DFT results

r2SCAN predicts that Y3CuS6 in P-1, triclinic has a volume per atom of 22.2 Å3/atom. r2SCAN predicts that USbSe in P4/nmm, tetragonal has a bulk modulus K of 70 GPa. rVV10 predicts that 1T-tantalum ditelluride in P-3m1, trigonal has an E_form of -0.23 eV per atom. r2SCAN gives Zr2PtRu3Si4 in P-4m2, tetragonal a theoretical Eg of 0.00 eV.